We ran PBEsol, at the excited state's structure on CaP2O4F4 (C2/c, No. 15) and found that its E_CBM − E(Ce³⁺ 5d) is 1.28 eV.

We ran r2SCAN+D4 on YCl3 (C2/m, No. 12) and found that its net magnetic moment μ is 0.00 μB per atom.